DFT results

PBEsol run on LiAg3Cl4 (I-42m) finished: photon energy at which the absorption coefficient reaches 10 μm⁻¹ = 4.007 eV, reflectivity at 589 nm = 11.85 %, n at 589 nm = 2.033, optical extinction coefficient at a wavelength of 589 nm = 0.161, n at 193 nm = 2.432, optical extinction coefficient at a wavelength of 193 nm = 0.523
PBEsol run on PuO2 (Fm-3m), Cl substituting for O, 1 in 16 (remark: doubtful) finished: density of states N(E) averaged over approximately E_F ± 0.4 eV = 1.217 states/eV per atom, spin polarization near E_F = 100 %
N12-SX run on Cd2MgSe3(10-10) surface (P-3m1), film thickness 10.3 Å finished: E_vac − E_VBM = 5.2 eV
vdW-DF3-opt1 run on Zr2Ta2Se7S (P3m1), far pair finished: density of states N(E) averaged over approximately E_F ± 0.4 eV = 0.384 states/eV per atom
PBEsol+SOC run on delafossite CuYO2 (R-3m), Rh incorporated on the Cu sublattice, on 1 of 7 sublattice sites (remark: doubtful: the moment doesn't fit the electron count, so bands are partly filled on this k-mesh) finished: net spin magnetisation per cell = 1.895 μB, largest local spin magnetic moment μ_spin = 1.443 μB, largest orbital moment magnitude on any atom = 0.081 μB
PBEsol run on YFrPo2 (P63/mmc), I incorporated on the Po sublattice, dopant: I, 25% (remark: doubtful) finished: net spin magnetisation per cell = 0.444 μB, largest local spin magnetic moment μ_spin = 0.185 μB
HSE06 run on CoCaSi(1 0 0) surface (P4/nmm), film thickness 9.7 Å finished: calculated bandgap = 0.0 eV
PBEsol run on ordered CaPt2Sn0.5Si1.5 (P-4m2), neutral vacancy on the Ca sublattice, 30-atom supercell finished: density of states N(E) averaged over approximately E_F ± 0.4 eV = 0.462 states/eV per atom